Simulation summary

| Compound | Symmetry | System | Method | Remark | Smallest-magnitude principal value of the ¹⁷O hyperfine tensor [MHz] | ¹⁷O principal hyperfine coupling constant (middle by magnitude) [MHz] | ¹⁷O principal hyperfine coupling constant (largest in magnitude) [MHz] | Core correction A_1c to the ¹⁷O Fermi-contact hyperfine coupling [MHz] |
|---|---|---|---|---|---|---|---|---|
| m-HfO2 | - | Nb-vacancy pair (Nb_Hf–V_O), charge -3, spin 1, on the O site with 3 Hf at a mean 2.08 Å, about C1 symmetry, nucleus: O with 2 Hf at 1.98 to 2.05 Å and 1 Nb at 2.17 Å, 2.17 Å from the atom with the most spin | HSE06 | the ground state is unsure | 1.28 | 3.00 | 5.10 | 0.52 |
| α-quartz GeO2 | P3121, no. 152 | F-vacancy pair (F_O–V_Ge), charge 0, spin 1/2, about C1 symmetry, nucleus: O with 1 Ge at 1.77 Å, with the most spin | HSE06 | - | 99.7 | 103 | -313 | 118 |